Simulation summary

| Compound | Symmetry | Case | Theory | Remark | Isotropic HFCC of ²⁹Si [MHz] | Silicon-29 dipolar hyperfine coupling constant (A∥ − A_iso)/2 [MHz] |
|---|---|---|---|---|---|---|
| diamond cubic Si | Fd3̄m, No. 227 | Co_Si center, charge -2, spin 3/2, about Td symmetry, nucleus: Si with 4 Si at 2.35 to 2.36 Å, 7.71 Å from the atom with the most spin, mean of 12 alike | DD-PBE0 on HSE06 geometries | sensitive to the k-mesh; the isotropic part lacks core polarization | -1.82 | -0.32 |
| α-quartz SiO2 | P3221 | Sn on Si's site next to interstitial O, charge +1, spin 1/2, about C1 symmetry, nucleus: Si with 4 O at 1.60 to 1.62 Å, 3.5 Å from the atom with the most spin | DD-PBE0 on HSE06 geometries | the isotropic part lacks core polarization | 0.53 | -0.30 |
| 4H-SiC | - | V_Si center, 4H polytype, charge -3, spin 1/2, on the quasi-cubic site of Si, about Cs symmetry, nucleus: Si with 4 C at 1.84 to 1.90 Å, 1.84 Å from the atom with the most spin | DD-PBE0 on HSE06 geometries | the isotropic part lacks core polarization | 27.3 | 0.83 |
| β-Si₃N₄ | P6₃/m, No. 176 | (C_Si + Oᵢ) complex, charge -1, spin 1/2, about C1 symmetry, nucleus: Si with 4 N at 1.71 to 1.74 Å, 1.71 Å from the atom with the most spin | HSE | this charge is never the stable one; the isotropic part lacks core polarization | 31.7 | -1.28 |